orthorhombic KNiAsO₄·H₂O (#31) by HSE06 hybrid DFT -> calculated direct gap Eg^dir 5.15 eV